First-principles data

1. Sr6RhGa2 (space group P31m), In substituting for Ga, 1 in 6: HSE density of states within about 0.4 eV of the Fermi energy 0.543 states/eV per atom
2. orthorhombic In16Au2Ag3Ni3 (space group No. 23): r²SCAN density of states within about 0.4 eV of the Fermi energy 0.402 states/eV per atom, alloy formation enthalpy from the Ibam parent compounds Ag3AuIn8 and Ni3AuIn8 23.85 meV atom⁻¹